When B* on Ru(10-10) (most favorable site, 1.4 B atoms nm⁻²) is calculated with RPBE on rescaled rev-vdW-DF2 geometries (remark: the same calculation in rev-vdW-DF2 missed its lab check on pure metals), the boron adsorption energy ΔE<sub>ads</sub> referenced to BH<sub>3</sub>(g) − 3/2 H<sub>2</sub>(g) (negative values are exothermic) is -1.09 eV.
We ran ωB97M-V//r2SCAN+rVV10 on the reaction Sb2(g) → Sb2* (adsorption of a growth species) on clean (111)A surface of GaAs with 2×2 reconstruction (A = 1.66 nm² per surface cell) (remark: not checked against measurements; its electronic state is in doubt) and found that its adsorbate binding energy E<sub>b</sub> (negative if bound) is -1.33 eV.
We ran rev-vdW-DF2//r2SCAN+rVV10 on the reaction AlCH3(g) → AlCH3* (adsorption of a growth species) on hydrogen-covered AlN(000-1) (3/4-monolayer H on the top-layer atoms, 1.00 nm² in-plane cell) (remark: not checked against measurements; includes a rearrangement of the surface) and found that its E<sub>ad</sub> (negative if bound) is -1.50 eV.